Computed values

formula, case, method, remark, net spin within the atom's Voronoi cell [electrons]
4H-carborundum, "F-O pair (F_i–O_i), 4H polytype, charge 0, spin 1/2, about Cs symmetry, nucleus: C with 4 Si at 1.89 to 1.91 Å, 2.79 Å from the atom with the most spin", r2SCAN on HSE06 geometries, this charge is never the stable one, 0.089